GGA-PBEsol predicts that the CaCu₂P₂(100) surface (P4/nmm, No. 129) (4.0 Å slab) has a work function of 4.05 eV. r²SCAN gives the Cu₂Rh(0001) surface (P3̄m1, No. 164) (12.5 Å slab) a work function of 5.00 eV. MS-B86bl gives the HfNbSi₆Ti(110) surface (Imm2, No. 44) (9.1 Å slab) a work function of 3.70 eV. r²SCAN predicts that the Ge₂Ni₇Si(100) surface (I4/mmm, No. 139) (7.2 Å slab) has a work function of 4.63 eV. r²SCAN predicts that the Au₄Pd₂Sr(100) surface (I4/mmm, No. 139) (3.5 Å slab) has a work function of 5.38 eV. r²SCAN predicts that the (110) surface of CrAu8 (I4/mmm) (12.2 Å film) has a work function of 4.95 eV. r²SCAN+rVV10 predicts that the FeIr₂Rh(100) surface (I4/mmm, No. 139) (3.8 Å slab) has a work function of 5.16 eV. HSE gives the SiTaZr(100) surface (P4/nmm, No. 129) (5.7 Å slab) a work function of 4.01 eV. GGA-PBEsol predicts that the (010) surface of Zr2VN3 (Immm) (6.7 Å film) has a work function of 2.67 eV. HSE predicts that the Sb₂ScY(010) surface (Pmmn, No. 59) (12.0 Å slab) has a work function of 4.07 eV. GGA-PBEsol predicts that the AgCu₂(112̄0) surface (P3̄m1, No. 164) (6.7 Å slab) has a work function of 4.39 eV. GGA-PBEsol gives the (010) surface of La3Y2Au3 (Immm) (8.0 Å film) a work function of 3.22 eV.